Calculated properties

Crystal  Method  Result
orthorhombic YF3(010)/cubic Mg2Ge(110) interface  r2SCAN+rVV10  work of separation (WoS) 0.88 J/m2; smallest cross-interface atomic separation 1.99 Å; interface dipole (ID) -0.74 eV
monoclinic TaSe3(001)/rhombohedral MoS2(0001) interface  r2SCAN+rVV10  smallest cross-interface atomic separation 3.13 Å; interface dipole (ID) 0.19 eV